{"formula": "orthorhombic HgP2", "sg": "Pna21", "xc": "PET-OMat-S (machine-learned potential)", "bulk modulus [GPa]": 54}